First-principles data

formula & system & theory & remark & result \\
\hline
α-cristobalite SiO2(101) with 4.9 single silanols per nm² & N atom (in C6H17HfN2O; bonded to 2 C and Hf; one of 2 alike) of the adsorbed product of the step O-Hf(NEtMe)3* + H2O → O-Hf(NEtMe)2(OH)* + HNEtMe (earlier: Hf(NEtMe)4 binds at O-H and loses NEtMe as HNEtMe), coverage 0.61 per nm² & r2SCAN ΔSCF on r2SCAN+rVV10 geometries & not checked against measurements; the product may have lower forms & core-level N 1s binding-energy shift (relative to N bonded to 2 C and Hf in gaseous Hf(NEtMe)4) -0.05 eV; initial-state part of the N 1s shift (relative to N bonded to 2 C and Hf in gaseous Hf(NEtMe)4) 0.37 eV; final-state (screening) part of the N 1s shift (relative to N bonded to 2 C and Hf in gaseous Hf(NEtMe)4) -0.42 eV \\
Cl at the asymmetric 52.2° grain boundary (3 -4 0)/(2 -11 10) (Σ75) in fcc Rh & lowest arrangement found, 3.69 solute atoms per nm² & RPBE & not checked against measurements; the solute changed the boundary's structure & segregation energy from its most stable site in bulk Rh (negative if bound) (mean per solute atom) -2.38 eV \\